We ran MACE-MPA-0 (machine-learned potential) on beta-molybdenum monoboride (biaxially strained by +1.2% in the (100) plane) and found that its wavenumber of the lowest-lying optical phonon at the Brillouin zone centre (negative if imaginary) is 163.6 1/cm.
We ran GGA-PBEsol on PbSrLi₂P₂ (space group P-3m1, No. 164) and found that its wavenumber of the lowest-lying optical phonon at the Brillouin zone centre (negative if imaginary) is 62.79 1/cm, its strong optical absorption onset E_onset at 10 μm⁻¹ is 1.251 eV, its spectral reflectance at 589 nm is 54.09 %, its refractive index at a wavelength of 589 nm is 4.606, its imaginary refractive index (589 nm) is 2.950 and its refractive index at a wavelength of 193 nm is 1.179.
We ran GGA-PBEsol on pyrite-type zinc peroxide (biaxially strained by +1% in the (110) plane) and found that its wavenumber of the lowest-lying optical phonon at the Brillouin zone centre (negative if imaginary) is 124.8 1/cm, its orientationally averaged electronic relative permittivity εr,∞ is 4.248 and its directionally averaged long-wavelength refractive index is 2.061.
We ran HSE on cadmium germanium phosphide chalcopyrite (biaxially strained by +0.5% in the (001) plane) and found that its wavenumber of the lowest-lying optical phonon at the Brillouin zone centre (negative if imaginary) is 67.13 1/cm.
We ran r²SCAN on Zn₂BeMgS₄ (space group R3m, No. 160) and found that its wavenumber of the lowest-lying optical phonon at the Brillouin zone centre (negative if imaginary) is 58.87 1/cm and its basal-plane (⊥ c) lattice thermal conductivity at T = 300 K is 12.35 W m-1 K-1.
When LiRhF4 (space group Cmmm) (+2.4% uniaxial strain along [010], other dimensions held) is calculated with r²SCAN, the wavenumber of the lowest-lying optical phonon at the Brillouin zone centre (negative if imaginary) is 61.41 1/cm.
When CdSiN₂ (space group I-42d, No. 122) (under an applied pressure of 8 GPa) is calculated with PET-OMAD-S+D3(BJ) (machine-learned potential), the wavenumber of the lowest-lying optical phonon at the Brillouin zone centre (negative if imaginary) is 103.0 1/cm, the mean phonon thermal conductivity κph at a temperature of 300 K is 28.88 W m-1 K-1, the basal-plane (⊥ c) lattice thermal conductivity at T = 300 K is 30.57 W m-1 K-1, the phonon thermal conductivity along the c-axis at 300 K is 25.51 W m-1 K-1 and the direction-averaged lattice contribution to the thermal conductivity at 300 K with every element isotopically pure is 30.97 W m-1 K-1.
When MgBa₂ (space group I4/mmm, No. 139) (constrained to the Ba₂Al lattice) is calculated with r²SCAN, the wavenumber of the lowest-lying optical phonon at the Brillouin zone centre (negative if imaginary) is 61.67 1/cm.